DFT results

compound  symmetry  case  theory  result
ZnHgTi2O6  R3  +2.4% axial strain in the [0001] direction  HSEsol  computed minimum direct band gap 3.874 eV
Ag2ZnSiSe2S2  C2  -  r2SCAN+D3(BJ)-ATM  one-third of the trace of the high-frequency dielectric tensor 6.465; n_avg (long-wavelength limit, mean over directions) 2.543
CsScS2  P63/mmc  -  r2SCAN meta-GGA  volume per atom 26.0 Å^3/atom
β-gallium(II) sulfide  -  uniaxial [0001] strain of +2.25%, laterally clamped  rev-vdW-DF2  strain energy Es 0.721 meV atom⁻¹; σ_uniaxial (tensile > 0) 0.670 GPa